Simulation summary

Within RPBE, interstitial F at the coincidence interface of B20 CoSi(001) with Ta-terminated WC-type TaN(0001) (one solute atom per 1.54 nm², matched at 8:21 surface cells, rotated by 0°, TaN strained by -0.5% and -1.5%) (remark: the same calculation in r2SCAN missed its lab check; an idealized interface, with no sites tried inside the TaN; the interface was relaxed in a higher electronic state; the host has moments that may be an artifact; the conductor would break within itself first) is found to have a Rice-Wang change in the work of separation per solute atom (negative if embrittling) (solute on the CoSi fracture surface) of -2.52 eV. NH2 adsorbed on Ru(0001) precovered with 1.9 chd per nm² (1.59 nm² cell, chd: 1,3-cyclohexadiene) was studied in rev-vdW-DF2, where its shortest bond from adsorbate N to surface Ru equals 2.12 Å and its longest N-H bond length within the adsorbate equals 1.03 Å. the gas-phase dissociative ionization e⁻ + Sn(OH)(OiPr) → Sn(OH) + OiPr⁺ (rearranged) + 2 e⁻ was studied in PBE0-D3(BJ)//ωB97X-D3(BJ) (remark: not checked against measurements), where its thermochemical threshold energy at 0 K equals 9.09 eV. Within DFT-HSE06, an O dangling bond (backed by one Si) near the interface of SiO2 on Si(110) (5.8 Å into the amorphous SiO2 from interface 1) (remark: one site in one model; one charge is only metastable; this method missed its lab check) is found to have a transition level above valence band of Si (0/-1) of -0.41 eV. a Pbcn-phase Hf0.5Zr0.5O2 supercell with substitutional doping of 3.12 Ga per 100 cations and 1.56 F per 100 anions (stress-free, one quasi-random Zr16Hf15GaO63F cell) was studied in r2SCAN+rVV10 (remark: not checked against measurements), where its energy relative to the polar Pca21 phase equals 78.4 meV per formula unit. the gas-phase reaction BiH2(vinyl) → BiH + C2H4 was studied in CCSD(T)//PBE0-D3(BJ) (remark: not checked against measurements; the products need a change of spin), where its activation enthalpy at 298 K (one step) equals 115.5 kJ/mol. A Ga atom (with a share of the trapped electrons; neighbours O at 1.86, 1.87 and 1.88 Å; nearest metal Ga at 2.40 Å; 2.53 Å from the defect) at an O vacancy holding one H (charge -1; as H on metal; the missing O was bonded to 1 In and 2 Ga; nearest metals Ga at 1.6 Å, In at 2.1 Å, Ga at 2.5 Å, Zn at 3.4 Å and In at 3.5 Å) in a-InGaZnO4 at a low density of 5.53 g/cm³ was studied in DFT-r2SCAN (remark: a learned potential made the glass; metals trap two of the electrons, and in HSE06 such forms are almost never as stable as charge +1; includes a lasting rearrangement of the glass), where its gain of s electrons in the atom's sphere (relative to the same atom without the defect) equals 0.08. Within harmonic transition-state theory on rev-vdW-DF2, Ta(NH2)(HF)* → Ta(NH2)* + HF* on the N-terminated ε-TaN(10-11) surface (remark: this method missed its lab check on barriers; freeing the products takes more than this barrier; a reactant or product has no intact minimum) is found to have a log10 of the forward rate constant in s⁻¹ (200 °C) of 10.5, a log10 of the forward rate constant in s⁻¹ (300 °C) of 10.9 and a log10 of the forward rate constant in s⁻¹ (400 °C) of 11.2. Within DFT-r2SCAN, regular Hf-O bond near the a-HfO2/a-InGa3Zn2O8 interface (1.6 Å into the amorphous HfO2 from interface 2, total charge 0, reaction: Hf-O + HF → Hf-F + H-O) (remark: one path at one site in one model; a doubtful saddle; no saddle lies above both ends; more than one step, with one saddle converged; not checked against measurements) is found to have a reverse barrier of 1.11 eV. Within r2SCAN ΔSCF on r2SCAN+rVV10 geometries, a Sn atom (bonded to 4 F, and to 2 O of the surface) of intact adsorbed SnF4 on hydroxylated α-Al2O3(0001), with 15.3 bridging OH per nm² (coverage 0.73 per nm²) (remark: its lab check passed, but had no case like this; its calibration, in a metal, may not carry over; at best metastable, as a reacted form is lower; a bond of the surface opens) is found to have a core-level Sn 3d5/2 binding energy (from the vacuum level of the adsorbate-free surface, calibrated to one measured line) of 491.21 eV. Within r2SCAN+rVV10, non-polar orthorhombic (Pbcn) HfO2 with Y on 6.25% of the cation sites, compensating vacancies on 1.56% of the O sites and uncompensated vacancies on 1.56% of the O sites (stress-free, one quasi-random Hf30Y2O62 cell) (remark: not checked against measurements; an electronic state is unsure) is found to have a shortest edge of the pseudocubic cell of 4.941 Å, a middle edge of the pseudocubic cell of 5.201 Å and a longest edge of the pseudocubic cell of 5.679 Å. Within rev-vdW-DF2, the surface reaction AlClF2* → AlClF* + F* on the Al-terminated γ-TiAl(110) surface (remark: this method puts whole depositions too far uphill) is found to have a reaction energy (each species adsorbed separately) of 0.45 eV. A C atom (in C3H9Si; bonded to 3 H and Si; one of 3 alike) of the adsorbed product of the step O-H* + SiMe3Cl → O-SiMe3* + HCl on a-SiO2 functionalized with OH at 4.1 groups/nm² (coverage 0.69 per nm²) was studied in PBEsol ΔSCF on r2SCAN+rVV10 geometries (remark: not checked against measurements; one small patch, and a learned potential made the glass; the surface is metastable, as it has a lower form; the product may have lower forms), where its core-level C 1s binding-energy shift (relative to C bonded to 3 H and Si in gaseous SiMe3Cl) equals -0.42 eV. *CH3C(CH2)CH3 → *CH3C(CH2)CH2 + *H over W(110) was studied in optB88-vdW//rev-vdW-DF2 (remark: not checked against measurements), where its reaction energy (each species adsorbed separately) equals -0.76 eV. gaseous WF2(NH2) (name: amidodifluorotungsten) was studied in PBE0-D3(BJ)//ωB97X-D3(BJ) (remark: not checked against measurements; a ground state's spin is unsure), where its vertical ionization energy equals 7.73 eV, its adiabatic ionization energy equals 7.64 eV, its vertical electron affinity equals 0.54 eV and its adiabatic electron affinity equals 0.76 eV. The point defect Pt_i in zinc-blende SiGe [F-43m, No. 216] (an ordered alloy, in the lowest form on its migration path) was studied in DFT-HSE06 (remark: not checked against measurements), where its lowest principal value of the elastic dipole (positive if it expands the crystal) (charge 0) equals 7.6 eV, its middle principal value of the elastic dipole (positive if it expands the crystal) (charge 0) equals 8.2 eV and its highest principal value of the elastic dipole (positive if it expands the crystal) (charge 0) equals 8.2 eV.